r2SCAN meta-GGA gives monoclinic ordered Mg₀.₅Zn₀.₅O in No. 8 (+3% strain applied along the [001] axis) a conduction-band effective mass of 0.29 m_0. Measurements on TiO2 (anatase, I41/amd) find an electron mass of 1 m_e (approximate). WC gives baddeleyite TiO₂ a conduction-band effective mass of 1.83 m_0. SCAN gives monoclinic Cu₂PbO₂ in No. 15 (biaxial ε∥ = -2.25%, (010) plane) a conduction-band effective mass of 0.41 m_0. GLLB-SC predicts that tetragonal CsPbFBr₂ in No. 123 has a conduction-band effective mass of 0.26 m_0. r2SCAN meta-GGA predicts that cubic Rb₂KAsF₆ in No. 225 (+2.25% [001]/[110] shear strain) (remark: doubtful) has a conduction-band effective mass of 1.28 m_0. DFT-LDA gives rhombohedral NaGaF₄ in No. 166 a conduction-band effective mass of 0.53 m_0. WC predicts that tetragonal RbAgO in No. 139 has a conduction-band effective mass of 0.52 m_0. r²SCAN+D3(BJ) predicts that cubic K₂CuBiBr₆ in No. 225 has a conduction-band effective mass of 0.29 m_0. GGA-PBEsol gives monoclinic BiScN₂ in No. 12 a conduction-band effective mass of 0.42 m_0. r2SCAN meta-GGA predicts that cubic Ge₃C₅ in No. 215 has a conduction-band effective mass of 0.32 m_0. MS2 gives h-BN in No. 194 (+3.6% [1-100]/[11-20] shear strain) a conduction-band effective mass of 0.55 m_0. GGA-PBEsol predicts that monoclinic Pb₂SeSO₆ in No. 6 has a conduction-band effective mass of 0.56 m_0. GGA-PBE predicts that rhombohedral La₄Zr₃O₁₂ in No. 148 (biaxial ε∥ = -0.8%, (10-10) plane) has a conduction-band effective mass of 1.56 m_0. revPBE predicts that Sc2YAlN4 in C2/m has a conduction-band effective mass of 0.30 m_0. GGA-PBEsol gives rhombohedral Co₃InO₆ in No. 146 (remark: doubtful) a conduction-band effective mass of 4.42 m_0. DFT-LDA gives trigonal PbZnSe₂ in No. 156 a conduction-band effective mass of 0.32 m_0.